DFT results

Experimentally, GaP (F-43m) has an electron mass of 0.25 m_e (n-type, cyclotron mass, B along [100], pulsed-field cyclotron resonance).
Task: estimate the SCAN result for zinc-blende GaP (space group F-43m) (+1.2% biaxial strain in the (001) plane).
Answer: electron effective mass 0.31 electron masses